Simulation summary

GaInCu2O4 (P-3m1, #164), ε_biax = -1.2% in the (0001) plane / DFT-PBE / unit-cell edge length a: 3.153 Å / cell length c: 11.74 Å / calculated density: 6.169 g cm⁻³ / mean nearest-neighbour distance: 1.926 Å / shortest O–neighbor distance in the first coordination shell: 1.862 Å / d_max from O to its first coordination shell: 2.065 Å
Al3Ga2Sc2N7 (Cm, #8), ε_biax = -1.2% in the (001) plane / DFT-PBEsol / unit-cell edge length a: 9.270 Å / b-axis lattice constant: 4.250 Å / cell length c: 6.750 Å / calculated density: 5.159 g cm⁻³ / mean nearest-neighbour distance: 2.018 Å / shortest Sc–neighbor distance in the first coordination shell: 2.125 Å